Calculated properties

- CH<sub>3</sub>O adlayer on Si-terminated C54-TiSi<sub>2</sub>(111), slab cell with a surface area of 1.36 nm²: optB88-vdW//rev-vdW-DF2 (remark: not checked against measurements; the surface itself rearranges; may be far too high, as forms that rebuild the surface were set aside) average formation energy ΔE<sub>form</sub> per adsorbed species at 11.7 adsorbates/nm², with gaseous CH<sub>4</sub>, H<sub>2</sub>O and H<sub>2</sub> as references 0.23 eV
- acac adlayer on Al/Sc-terminated Al<sub>3</sub>Sc(111), 1.16 nm² cell, acac: acetylacetonate: rev-vdW-DF2 (remark: not checked against measurements; the surface itself rearranges; at best metastable in rev-vdW-DF2; a forced packing, past saturation) average formation energy ΔE<sub>form</sub> per adsorbed species at 4.3 adsorbates/nm², with gaseous CH<sub>4</sub>, H<sub>2</sub>O and H<sub>2</sub> as references 3.97 eV
- an adlayer of NH2 on Mo/N-terminated β-Mo2N(001), 1.08 nm² cell: optB88-vdW//rev-vdW-DF2 (remark: not checked against measurements) mean formation energy per adsorbate at 10.2 per nm², against NH<sub>3</sub>(g) and H<sub>2</sub>(g) -0.86 eV, mean formation energy per adsorbate at 11.1 per nm², against NH<sub>3</sub>(g) and H<sub>2</sub>(g) -0.78 eV, mean formation energy per adsorbate at 12.0 per nm², against NH<sub>3</sub>(g) and H<sub>2</sub>(g) -0.65 eV
- an adlayer of CHC on Mo(111), 1.2 nm² cell: optB88-vdW//rev-vdW-DF2 mean formation energy per adsorbate at 0.8 per nm², against CH<sub>4</sub>(g) and H<sub>2</sub>(g) 1.42 eV, mean formation energy per adsorbate at 2.5 per nm², against CH<sub>4</sub>(g) and H<sub>2</sub>(g) 1.25 eV, mean formation energy per adsorbate at 5.0 per nm², against CH<sub>4</sub>(g) and H<sub>2</sub>(g) 1.33 eV, mean formation energy per adsorbate at 5.8 per nm², against CH<sub>4</sub>(g) and H<sub>2</sub>(g) 1.33 eV, mean formation energy per adsorbate at 6.7 per nm², against CH<sub>4</sub>(g) and H<sub>2</sub>(g) 1.61 eV, mean formation energy per adsorbate at 7.5 per nm², against CH<sub>4</sub>(g) and H<sub>2</sub>(g) 1.83 eV
- adsorbed SiCl on the (0001) surface of ruthenium, slab cell with a surface area of 1.02 nm²: r2SCAN+rVV10//rev-vdW-DF2 (remark: at best metastable in rev-vdW-DF2; a forced packing, past saturation) average formation energy ΔE<sub>form</sub> per adsorbed species at 15.7 adsorbates/nm², with gaseous SiH<sub>4</sub>, HCl and H<sub>2</sub> as references -0.33 eV
- adlayer of atomic Ru on Ru/Si-terminated CsCl-type RuSi(110), slab cell with a surface area of 0.97 nm²: r2SCAN+rVV10//rev-vdW-DF2 (remark: not checked against measurements; the surface itself rearranges; lies above a mixture of thinner and denser layers in rev-vdW-DF2; may include the slab's own magnetism; the program warned about an electronic state) integral formation energy per adsorbate at 10.3 nm⁻², Ru(s) reference 1.10 eV
- SiH<sub>3</sub>/Mo<sub>3</sub>Si(110) adlayer system with Si termination, slab cell with a surface area of 1.35 nm²: r2SCAN+rVV10//rev-vdW-DF2 (remark: not checked against measurements; at best metastable in rev-vdW-DF2) mean formation energy per adsorbate at 8.9 per nm², against SiH<sub>4</sub>(g) and H<sub>2</sub>(g) -0.29 eV
- CH<sub>3</sub>O adlayer on the N/Ti-terminated TiN(100) surface, slab cell with a surface area of 1.07 nm²: rev-vdW-DF2 (remark: not checked against measurements; the surface itself rearranges; a forced packing, past saturation) average formation energy ΔE<sub>form</sub> per adsorbed species at 12.1 adsorbates/nm², with gaseous CH<sub>4</sub>, H<sub>2</sub>O and H<sub>2</sub> as references 0.77 eV